DFT results

r2SCAN+rVV10//rev-vdW-DF2 gives the bond scission of adsorbed CH₂CH₂OH that gives CH₂CHOH* and H* on copper (111) (remark: the same calculation in rev-vdW-DF2 missed its lab check) an ETS − EIS, with the adsorbed reactant as initial state of 0.87 eV.
rev-vdW-DF2 predicts that the HfN(100) surface step CH₂N(a) → CH₂(a) + N(a) (Hf/N-terminated face) (remark: this method missed its lab check; the program warned about an electronic state) has an ETS − EIS, with the adsorbed reactant as initial state of 1.74 eV.
RPBE//rev-vdW-DF2 predicts that AlF₂I* dissociation to AlFI* + F* on the RhAl(110) surface exposing both Al and Rh (remark: a pose with a barely broken bond is lower) has an ETS − EIS, with the adsorbed reactant as initial state of 0.57 eV.
RPBE//rev-vdW-DF2 predicts that the reaction Cu(cyclo[CCHCHCHCH])* → Cu* + cyclo[CCHCHCHCH]* on Al-terminated θ-CuAl2(001) (remark: the saddle has no imaginary mode on a rigid slab; the surface itself rearranges) has an ETS − EIS, with the adsorbed reactant as initial state of 0.15 eV.
r2SCAN+rVV10//rev-vdW-DF2 gives hydrogen transfer to the surface (Si₃H₈* → SiH₃SiHSiH₃* + H*) on Si-terminated CoSi₂(111) with an initial Si adatom density of 16.1 nm⁻² (lateral cell area: 1.12 nm²) (remark: the same calculation in rev-vdW-DF2 missed its lab check on clean surfaces' barriers) an ETS − EIS, with the adsorbed reactant as initial state of 0.45 eV, a transition-state energy relative to the separately adsorbed products of 1.67 eV and a transition-state energy relative to the gas-phase reactant of -0.03 eV.
r2SCAN+rVV10//rev-vdW-DF2 predicts that Co/Si-terminated CoSi(100): SiCl₂OC(CH₃)(CHC(CH₃)(O))* -> acac* + SiCl₂* (acac: acetylacetonate) (remark: the same calculation in rev-vdW-DF2 missed its lab check; the slab's lower magnetic state isn't used) has an ETS − EIS, with the adsorbed reactant as initial state of 0.75 eV.
RPBE//rev-vdW-DF2 predicts that the reaction cyclo[CH₂CH₂CH₂CH₂CH₂CH₂]* → cyclo[CH₂CH₂CH₂CH₂CH₂CH]* + H* on Al-terminated Al₃Ti(110) (remark: the reactant is unbound in this method, so this means little) has an ETS − EIS, with the adsorbed reactant as initial state of 1.93 eV.
optB88-vdW//rev-vdW-DF2 predicts that the reaction CN* → C* + N* on Si-terminated C49-TiSi2(021) (axes a < c < b) (remark: the same calculation in rev-vdW-DF2 missed its lab check) has an ETS − EIS, with the adsorbed reactant as initial state of 0.62 eV.
optB88-vdW//rev-vdW-DF2 gives the CH₂C(C)CH* fragmentation step giving CH₂CC* + CH* on an Ru(0001) slab (remark: the same calculation in rev-vdW-DF2 missed its lab check) an ETS − EIS, with the adsorbed reactant as initial state of 0.77 eV.
RPBE//rev-vdW-DF2 gives the CH₃CH₂CH₂* → CH₃CHCH₂* + H* step on the Si-terminated RhSi(011) slab (MnP prototype, axes b < a < c) an ETS − EIS, with the adsorbed reactant as initial state of 1.33 eV.
r2SCAN+rVV10//rev-vdW-DF2 gives CHCHCHCHC(a) → CHCHCHCH(a) + C(a) on a tetragonal MoSi₂(112) slab terminated by Si (remark: the same calculation in rev-vdW-DF2 missed its lab check; the surface itself rearranges; the barrier may be too low, as DFT didn't follow the whole path; the saddle is mainly another motion than the bond's breaking) an ETS − EIS, with the adsorbed reactant as initial state of 2.61 eV.
rev-vdW-DF2 predicts that the reaction MoCp(CO)2(NO)* → Mo(cyclo[CCHCHCHCH])(CO)2(NO)* + H* on Mo(110) (remark: this method missed its lab check; it probably has a faster way to split) has an ETS − EIS, with the adsorbed reactant as initial state of 2.00 eV and a transition-state energy relative to the gas-phase reactant of -4.14 eV.
optB88-vdW//rev-vdW-DF2 predicts that the reaction CHNH2* → CNH2* + H* on Si-terminated ZrSi2(021) (axes c < a < b) (remark: the same calculation in rev-vdW-DF2 missed its lab check) has an ETS − EIS, with the adsorbed reactant as initial state of 1.00 eV.
r2SCAN+rVV10//rev-vdW-DF2 predicts that the dissociation of adsorbed Ru(CO) into adsorbed Ru and adsorbed CO on the Al-terminated RuAl(100) surface (remark: the same calculation in rev-vdW-DF2 missed its lab check) has an ETS − EIS, with the adsorbed reactant as initial state of 1.99 eV.
optB88-vdW//rev-vdW-DF2 predicts that AlH₂I* dissociation to AlH₂* + I* on the NiAl(110) surface exposing both Al and Ni (remark: the same calculation in rev-vdW-DF2 missed its lab check) has an ETS − EIS, with the adsorbed reactant as initial state of 0.08 eV and a transition-state energy relative to the gas-phase reactant of -1.92 eV.
RPBE//rev-vdW-DF2 predicts that the reaction Al(CH3CH(CH3)O)(CH3)* → Al(CH3CH(CH3)O)* + CH3* on Al-terminated γ-TiAl(110) has an ETS − EIS, with the adsorbed reactant as initial state of 0.82 eV.
rev-vdW-DF2 gives CH₃CH(CH₃)NCHCH_ads → CH₃C(CH₃)NCHCH_ads + H_ads on silicon-terminated NiSi₂(111) (remark: this method missed its lab check) an ETS − EIS, with the adsorbed reactant as initial state of 1.40 eV.
rev-vdW-DF2 gives the bond scission of adsorbed CHNH₂ that gives CNH₂* and H* on nickel (111) (remark: this method missed its lab check) an ETS − EIS, with the adsorbed reactant as initial state of 0.16 eV.
RPBE//rev-vdW-DF2 gives the reaction CH3NH2* → CH3NH* + H* on Si-terminated NbSi2(10-12) (remark: the surface itself rearranges) an ETS − EIS, with the adsorbed reactant as initial state of 0.99 eV.
r2SCAN+rVV10//rev-vdW-DF2 gives chlorine transfer from adsorbed Ta(NH₂)Cl₄ to the N-terminated ε-TaN(101̄1) surface to form adsorbed Ta(NH₂)Cl₃ (remark: the same calculation in rev-vdW-DF2 missed its lab check; a bond is so stretched that an adsorbate may be little more than its pieces) an ETS − EIS, with the adsorbed reactant as initial state of 0.05 eV.
rev-vdW-DF2 predicts that AlH₃F* dissociation to AlH₂F* + H* on the IrAl(110) surface exposing both Al and Ir (remark: this method missed its lab check; the barrier may be too low, as DFT didn't follow the whole path) has an ETS − EIS, with the adsorbed reactant as initial state of 0.19 eV.
optB88-vdW//rev-vdW-DF2 gives CHOH* → HCO* + H* on the Ni/Si-terminated NiSi(010) surface (lattice parameters b < a < c) (remark: the same calculation in rev-vdW-DF2 missed its lab check) an ETS − EIS, with the adsorbed reactant as initial state of 0.62 eV.
optB88-vdW//rev-vdW-DF2 gives the reaction Al(N(CH3)2)Cl2* → AlCl2* + N(CH3)2* on Al-terminated Al3Ta(110) (remark: the same calculation in rev-vdW-DF2 missed its lab check) an ETS − EIS, with the adsorbed reactant as initial state of 1.16 eV and a transition-state energy relative to the gas-phase reactant of -1.58 eV.
optB88-vdW//rev-vdW-DF2 gives the reaction Ir(C2H4)2(acac)* → Ir(CH3C(O)CC(CH3)O)(C2H4)2* + H* on Ir(111) (acac: acetylacetonate) (remark: the same calculation in rev-vdW-DF2 missed its lab check; it probably has a faster way to split) an ETS − EIS, with the adsorbed reactant as initial state of 0.78 eV and a transition-state energy relative to the gas-phase reactant of -1.70 eV.
rev-vdW-DF2 gives decomposition of surface-bound RuH(PF₃)₂ to RuH(PF₃)* and PF₃* on Ru/Si-terminated CsCl-type RuSi (110) (remark: this method missed its lab check) an ETS − EIS, with the adsorbed reactant as initial state of 0.99 eV.
r2SCAN+rVV10//rev-vdW-DF2 gives the decomposition of adsorbed cyclic CH(SiI)CHCHCHCH to adsorbed cyclopentadienyl and adsorbed SiI on the silicon-terminated (011) surface of PtSi (axes ordered b < a < c) (remark: the same calculation in rev-vdW-DF2 missed its lab check) an ETS − EIS, with the adsorbed reactant as initial state of 0.82 eV.
r2SCAN+rVV10//rev-vdW-DF2 predicts that AlH₂F* dissociation to AlH₂* + F* on the CoAl(110) surface exposing both Al and Co (remark: the same calculation in rev-vdW-DF2 missed its lab check; the slab's lower magnetic state isn't used) has an ETS − EIS, with the adsorbed reactant as initial state of 1.46 eV and a transition-state energy relative to the gas-phase reactant of -2.55 eV.
RPBE//rev-vdW-DF2 gives SiHI₂_ads → SiI₂_ads + H_ads on silicon-terminated Mo₃Si(110) an ETS − EIS, with the adsorbed reactant as initial state of 0.47 eV.
optB88-vdW//rev-vdW-DF2 gives formation of cyclo[CH₂CH₂CH₂CH₂CH₂CH]* and H* from cyclo[CH₂CH₂CH₂CH₂CH₂CH₂]* on the Co(0001) facet (remark: the same calculation in rev-vdW-DF2 missed its lab check) an ETS − EIS, with the adsorbed reactant as initial state of 0.94 eV and a transition-state energy relative to the gas-phase reactant of 0.24 eV.
rev-vdW-DF2 predicts that the CF₃C(O)CC(CF₃)O* fragmentation step giving CC(CF₃)O* + CF₃CO* on an Rh(111) slab (remark: this method missed its lab check) has an ETS − EIS, with the adsorbed reactant as initial state of 0.64 eV.
optB88-vdW//rev-vdW-DF2 predicts that the reaction Mo((CH3)3CN)(NH2)* → Mo((CH3)3CN)(NH)* + H* on Mo/N-terminated β-Mo2N(001) (remark: the same calculation in rev-vdW-DF2 missed its lab check; the program warned about an electronic state) has an ETS − EIS, with the adsorbed reactant as initial state of 1.17 eV.
r2SCAN+rVV10//rev-vdW-DF2 gives the reaction CNH* → NH* + C* on Sc/Si-terminated ScSi(010) (axes c < a < b) (remark: the same calculation in rev-vdW-DF2 missed its lab check; the program warned about an electronic state) an ETS − EIS, with the adsorbed reactant as initial state of 1.22 eV.